Calculated properties

F-covered Ru(0001) at a coverage of 1.3 F atoms/nm², starting from the clean surface, reaction 1/2 F2(g) → F(surface), A = 0.76 nm² per surface cell by rev-vdW-DF2//r²SCAN+rVV10 (remark: r2SCAN+rVV10 missed its lab check) => integral reaction energy at this coverage, averaged from zero coverage -3.10 eV
H-covered Cu(100) at a coverage of 7.9 H atoms/nm², starting from the clean surface, reaction H(g) → H(surface), A = 1.01 nm² per surface cell by r²SCAN+rVV10 (remark: this method missed its lab check; a rebuilt layer, which a real surface needn't reach) => integral reaction energy at this coverage, averaged from zero coverage -2.60 eV
fluorinated wz-ZnO(0001) (initially 5.6 μ-F/nm²) with 5.5 O/nm² replaced at 2 F per O, reaction O(surface) + F2(g) → 2 F(surface) + 1/2 O2(g), A = 1.08 nm² per surface cell by RPBE//r²SCAN+rVV10 (remark: not checked against measurements; the polar slab has an unscreened field) => integral reaction energy at this coverage, averaged from zero coverage -4.28 eV
(010)-oriented α-phase MoO3 (initially adsorbate-free) with 2 F substituted per O removed, at 1.5 O removed per nm², reaction O(surface) + 2 HF(g) → 2 F(surface) + H2O(g), A = 1.29 nm² per surface cell by RPBE//r²SCAN+rVV10 (remark: not checked against measurements; the slab may be too thin) => integral reaction energy at this coverage, averaged from zero coverage -0.10 eV, average ΔE of reaction over the coverage range from 0.8 per nm² to the present coverage -0.34 eV
a-SiO2 with surface OH (rearranged structure) after OH → F exchange at 4.1 sites/nm², reaction OH(surface) + HF(g) → F(surface) + H2O(g), A = 1.45 nm² per surface cell by RPBE//r²SCAN+rVV10 (remark: not checked against measurements; a rebuilt layer, which a real surface needn't reach; one patch of a glass that a learned potential made) => integral reaction energy at this coverage, averaged from zero coverage -0.34 eV, average ΔE of reaction over the coverage range from 2.8 per nm² to the present coverage -0.22 eV
rearranged form of fluorinated rutile TiO2(110), with terminal F and bridging F, after adsorbing 1.7 HF per nm², reaction HF(g) → HF(surface, split or whole), 1.15 nm² cell by HSE06//r²SCAN+rVV10 (remark: not checked against measurements; a rebuilt layer, which a real surface needn't reach; sensitive to the slab's thickness) => integral reaction energy at this coverage, averaged from zero coverage -0.70 eV, average ΔE of reaction over the coverage range from 0.9 per nm² to the present coverage -0.72 eV
N-covered Ni(100) at a coverage of 4.2 N atoms/nm², starting from the clean surface, reaction NH3(g) → N(surface) + 3/2 H2(g), A = 0.96 nm² per surface cell by rev-vdW-DF2//r²SCAN+rVV10 (remark: r2SCAN+rVV10 missed its lab check; its electronic state is in doubt) => integral reaction energy at this coverage, averaged from zero coverage -0.27 eV
rearranged form of bare monoclinic HfO2(001), after adsorbing 8.5 HCl per nm², reaction HCl(g) → HCl(surface, split or whole), 1.05 nm² cell by r²SCAN+rVV10 (remark: not checked against measurements; a rebuilt layer, which a real surface needn't reach) => integral reaction energy at this coverage, averaged from zero coverage -1.50 eV, average ΔE of reaction over the coverage range from 5.7 per nm² to the present coverage -0.89 eV